{"compound": "InAl2NAs2", "space_group": "Cm, No. 8", "system": "at 4 GPa", "method": "GGA-PBEsol", "mean atomic volume [Å³/atom]": 18.4}
{"compound": "Mo3AlCN", "space_group": "P-3m1, No. 164", "method": "WC", "electronic DOS in a window of about ±0.4 eV centered on the Fermi energy [states/eV per atom]": 0.803}